Simulation summary

Formula & System & Functional & Energy of the S = 1 state relative to the S = 0 state [kJ/mol] \\
\hline
gaseous Y(phen)(acac)3 & from the crystal with space group P21/c, 4 formula units per primitive cell, hypothetical packing copied from the Er analogue & r2SCAN on an unrelaxed geometry taken from a crystal & 278 \\
gaseous Y(C9H15O2)3(bipy) (C9H15O2 has SMILES CC(C)C(=O)C=C([O-])C(C)C) & from the crystal with space group P-1, 4 formula units per primitive cell, hypothetical packing copied from the Er analogue & r2SCAN on an unrelaxed geometry taken from a crystal & 293 \\